Simulation summary

MoO2Br2* → MoOBr2* + O* on Mo(110) precovered with 10.7 O/nm², 1.12 nm² cell | optB88-vdW//rev-vdW-DF2 (remark: the same calculation in rev-vdW-DF2 missed its lab check on clean surfaces' barriers; the layer has a lower arrangement that the search missed; the saddle has no imaginary mode on a rigid slab; the layer rearranges into a higher form than its reference, and a lower one may exist; an earlier saddle may be higher) | transition-state energy relative to the gas-phase reactant -2.22 eV | coverage-induced shift of the transition-state energy from its clean-surface value, both relative to the gas phase 2.81 eV
the reaction Rh(acac)(cod)* → Rh(cyclo[CH2CH2CHCHCH2CHCHCH])(acac)* + H* on Rh(111) precovered with 3.8 NH per nm², 1.57 nm² cell, acac: acetylacetonate, cod: 1,5-cyclooctadiene | RPBE//rev-vdW-DF2 (remark: any barrier to entering the layer is left out) | transition-state energy relative to the gas-phase reactant 2.73 eV
reaction Ru(C6H6)(chd)* → Ru(cyclo[CCHCHCHCHCH])(chd)* + H* on Ru(0001) precovered with 5.0 O per nm², 1.59 nm² cell, chd: 1,3-cyclohexadiene | optB88-vdW//rev-vdW-DF2 (remark: the same calculation in rev-vdW-DF2 missed its lab check on clean surfaces' barriers; any barrier to entering the layer is left out) | transition-state energy relative to the gas-phase reactant -1.01 eV
the reaction NH3* → NH2* + H* on Ir(111) precovered with 3.1 acac per nm², 1.61 nm² cell, acac: acetylacetonate | RPBE//rev-vdW-DF2 (remark: the layer has a lower arrangement that the search missed; the layer rearranges into a lower form than its reference; the search may have missed a lower arrangement of the layer) | transition-state energy relative to the gas-phase reactant 1.47 eV
the reaction SiH3OC(CH3)(CHC(CH3)(O))* → SiH2OC(CH3)(CHC(CH3)(O))* + H* on Ni/Si-terminated NiSi(111) | optB88-vdW//rev-vdW-DF2 (remark: the same calculation in rev-vdW-DF2 missed its lab check; the barrier may be too low, as DFT didn't follow the whole path) | transition-state energy relative to the gas-phase reactant -1.94 eV
the reaction Mo(N(CH3)2)4* → Mo(N(CH3)2)3* + N(CH3)2* on Si-terminated tetragonal MoSi2(112) precovered with 15.7 Si per nm², 1.65 nm² cell | optB88-vdW//rev-vdW-DF2 (remark: the same calculation in rev-vdW-DF2 missed its lab check on clean surfaces' barriers; the barrier may be too high, as the path starts above the reactants' lowest state; the search may have missed a lower arrangement of the layer; the layer is metastable) | transition-state energy relative to the gas-phase reactant -2.30 eV